Computed values

1. Sr5MgS6 (C2/m), +1.2% uniaxial strain along [010]: PBEsol (remark: without LO-TO splitting) highest-frequency Γ mode without LO–TO splitting 258 1/cm
2. FrRbAg₂Te₂ (P-3m1): PET-MAD-S 1.6 (machine-learned potential) (remark: without LO-TO splitting) highest-frequency Γ mode without LO–TO splitting 126 1/cm
3. Zn4SeTe3 (I-42m): r2SCAN (remark: without LO-TO splitting) highest-frequency Γ mode without LO–TO splitting 198 1/cm
4. LaCu₄In (F-43m), ε_biax = +2% in the (001) plane: PBEsol (remark: without LO-TO splitting) highest-frequency Γ mode without LO–TO splitting 220 1/cm
5. Au3Hg2In3Te8 (P-4): PBEsol (remark: without LO-TO splitting) highest-frequency Γ mode without LO–TO splitting 164 1/cm
6. ScLaSi₂ (Amm2): HSE12 (remark: without LO-TO splitting) highest-frequency Γ mode without LO–TO splitting 358 1/cm
7. Sr₂MgCrO₆ (I4/m): PET-OMAD-S (machine-learned potential) (remark: without LO-TO splitting) highest-frequency Γ mode without LO–TO splitting 783 1/cm
8. Zn2Sb (P63/mmc): MACE-MPA-0 (machine-learned potential) (remark: without LO-TO splitting) highest-frequency Γ mode without LO–TO splitting 150 1/cm